Within r²SCAN, HfAuZn3 [Pnma] is found to have a reflectance at 450 nm of 58 %, a reflectance at 550 nm of 59 %, a reflectance at 633 nm of 59 % and a reflectance at 650 nm of 59 %.
Sr3Pt4Sn4 [I-43m] was studied in r²SCAN, where its reflectance at 450 nm equals 49 %, its reflectance at 550 nm equals 55 %, its reflectance at 633 nm equals 60 % and its reflectance at 650 nm equals 62 %.
Within r²SCAN, Mg₂Pd₂Zn₃ [C2/m, No. 12] is found to have a reflectance at 450 nm of 55 %, a reflectance at 550 nm of 58 %, a reflectance at 633 nm of 62 % and a reflectance at 650 nm of 62 %.
NiRhGa₂ [P4/mmm, No. 123] was studied in r²SCAN, where its reflectance at 450 nm equals 52 %, its reflectance at 550 nm equals 48 %, its reflectance at 633 nm equals 49 % and its reflectance at 650 nm equals 49 %.